orthorhombic ordered WS$_{0.5}$Te$_{1.5}$ in Pmn2$_1$, neutral V$_{\mathrm{W}}$ (next to 3 S and 3 Te), 24-atom host supercell, chemical potentials taken from the elemental phases
functional: SevenNet-0 (machine-learned potential)
remark: doubtful: it includes the strain energy of another functional's geometry
defect formation energy: 2.29 eV

YAgAl in P31m, neutral Al interstitial, 54-atom cell, from the pure elements
functional: r²SCAN+D3(BJ)-ATM
defect formation energy: 1.80 eV

monoclinic lithium gold phosphide (LiAuP$_2$) in Cc, neutral V$_{\mathrm{P}}$ (4-fold site), 32-atom host supercell, chemical potentials taken from the elemental phases
functional: PBEsol
defect formation energy: 1.99 eV

triclinic cadmium mercury telluride (Cd$_6$HgTe$_7$) in P1, neutral V$_{\mathrm{Cd}}$ (site 1 of 6), 28-atom host supercell, chemical potentials taken from the elemental phases
functional: PBEsol
defect formation energy: 2.33 eV

rhombohedral intermetallic Ca$_2$RhZn$_3$ in R$\bar{3}$m, neutral V$_{\mathrm{Rh}}$, 24-atom host supercell, chemical potentials taken from the elemental phases
functional: PBEsol
defect formation energy: 2.06 eV

trigonal ordered In$_{0.5}$Al$_{0.5}$N in P3m1, neutral Al$_{\mathrm{In}}$, 36-atom host supercell, chemical potentials taken from the elemental phases
functional: MS0
defect formation energy: -3.61 eV

In6GaSb7 in P1, neutral Sb-on-In antisite (site 6 of 6), 28-atom cell, from the pure elements
functional: MACE-MPA-0 (machine-learned potential)
defect formation energy: 0.99 eV

hexagonal Sc$_3$P$_2$Bi in P6$_3$/mmc, neutral Sc$_{\mathrm{Bi}}$, 36-atom host supercell, chemical potentials taken from the elemental phases
functional: LDA
remark: doubtful: it includes the strain energy of another functional's geometry
defect formation energy: 2.18 eV

Chevrel-phase Mo$_6$BiSe$_8$, neutral V$_{\mathrm{Mo}}$, 30-atom host supercell, chemical potentials taken from the elemental phases
functional: PBEsol
defect formation energy: 2.25 eV

hexagonal ordered ScSe$_{0.25}$S$_{0.75}$ in P6$_3$/mmc, neutral V$_{\mathrm{Sc}}$ (next to 3 S and 3 Se), 48-atom host supercell, chemical potentials taken from the elemental phases
functional: r²SCAN-L
remark: doubtful: it includes the strain energy of another functional's geometry
defect formation energy: 1.08 eV

trigonal ordered Mg$_{0.875}$Zn$_{0.125}$ in P3m1, neutral V$_{\mathrm{Zn}}$, 72-atom cell, Mg-rich growth conditions
functional: HSE06
remark: doubtful: it includes the strain energy of another functional's geometry
defect formation energy: 0.83 eV

monoclinic zirconium tantalum tungsten carbide (Zr$_2$Ta$_2$WC$_5$) in C2/m, neutral V$_{\mathrm{C}}$ (next to 2 Ta and 4 Zr), 30-atom host supercell, chemical potentials taken from the elemental phases
functional: PBEsol
defect formation energy: 0.49 eV

monoclinic In$_8$PAs$_3$Sb$_4$ in Pm, neutral As$_{\mathrm{In}}$ (site 8 of 8), 32-atom host supercell, chemical potentials taken from the elemental phases
functional: LDA
remark: doubtful: it includes the strain energy of another functional's geometry
defect formation energy: 1.50 eV

tetragonal intermetallic CrPd$_6$In in P4/mmm, neutral In$_{\mathrm{Cr}}$, 32-atom host supercell, chemical potentials taken from the elemental phases
functional: PBEsol
defect formation energy: -1.41 eV

rhombohedral zirconium titanium vanadium carbide (Zr$_2$Ti$_2$VC$_5$) in R$\bar{3}$m, neutral Vac$_{\mathrm{Ti}}$, 40-atom host supercell, chemical potentials taken from the elemental phases
functional: HSE06
remark: doubtful: it includes the strain energy of another functional's geometry
defect formation energy: 9.17 eV

monoclinic HPbSeBr in C2/m, neutral H$_{\mathrm{i}}$, 24-atom host supercell, chemical potentials taken from the elemental phases
functional: r2SCAN
remark: doubtful: it includes the strain energy of another functional's geometry
defect formation energy: 1.15 eV

monoclinic Sc$_6$GeSe$_2$S$_3$ in C2/m, neutral V$_{\mathrm{Se}}$, 36-atom host supercell, chemical potentials taken from the elemental phases
functional: PBEsol
defect formation energy: 3.63 eV

BaPbTi2O6 in Amm2, neutral Pb-on-Ti antisite, 30-atom cell, from the pure elements
functional: r2SCAN
defect formation energy: 7.96 eV

rhombohedral barium copper silicide (Ba$_3$Cu$_3$Si$_2$) in R$\bar{3}$m, neutral V$_{\mathrm{Ba}}$ (14-fold site), 32-atom host supercell, chemical potentials taken from the elemental phases
functional: HSE06
remark: doubtful: it includes the strain energy of another functional's geometry
defect formation energy: 0.44 eV

tetragonal lithium silver aluminum sulfide (LiAgAl$_2$S$_4$) in I$\bar{4}$, neutral Al$_{\mathrm{i}}$, 32-atom host supercell, chemical potentials taken from the elemental phases
functional: MACE-MPA-0+D3(BJ) (machine-learned potential)
defect formation energy: 2.90 eV

Y6GaAs2Se3 in C2/m, neutral Ga-on-Se antisite (site 1 of 2), 36-atom cell, from the pure elements
functional: MS-PBEl
remark: doubtful: it includes the strain energy of another functional's geometry
defect formation energy: 2.95 eV

rhombohedral magnesium chromium manganese sulfide (Mg$_2$CrMn$_3$S$_8$) in R$\bar{3}$m, neutral V$_{\mathrm{Mn}}$, 28-atom host supercell, chemical potentials taken from the elemental phases
functional: MS-PBEl
remark: doubtful: it includes the strain energy of another functional's geometry
defect formation energy: 1.48 eV

orthorhombic intermetallic La$_4$Pt$_3$Zn in Pmm2, neutral V$_{\mathrm{La}}$ (next to 3 Pt and 4 Zn), 32-atom host supercell, chemical potentials taken from the elemental phases
functional: HSE06
remark: doubtful: it includes the strain energy of another functional's geometry
defect formation energy: 2.51 eV

cubic strontium gold antimonide (Sr$_2$AuSb) in Fm$\bar{3}$m, neutral V$_{\mathrm{Au}}$, 32-atom host supercell, chemical potentials taken from the elemental phases
functional: r²SCAN+D4
defect formation energy: 1.15 eV